Calculated properties

Crystal & Functional & Remark & Nearest surface Ni distance from adsorbate N [Å] & Nearest surface Ni distance from adsorbate Si [Å] & Longest carbon-nitrogen bond length in the adsorbate [Å] & Length of the C–C bond in the adsorbed state [Å] & Intra-adsorbate C–Si bond length [Å] \\
\hline
SiC(CH₃)(NCH₃)₂ adsorbate on Ni(111) & rev-vdW-DF2 & some starts fell apart, so it may be short-lived & 1.93 & 2.17 & 1.50 & 1.53 & 2.06 \\